Computed values

At the DFT-r2SCAN level, Li2MnSnSe4 [No. 82] shows a shear modulus of 14 GPa and a Young's modulus of 36 GPa.
According to DFT-r2SCAN, Ho2CoC [No. 11] has a shear modulus of 42 GPa and a Young's modulus of 110 GPa.
According to DFT-r2SCAN, Au2Ta4O11 [Cc] has a shear modulus of 57 GPa and a Young's modulus of 152 GPa.
According to r2SCAN+rVV10, Y3N2 [No. 166] has a shear modulus of 50 GPa and a Young's modulus of 128 GPa.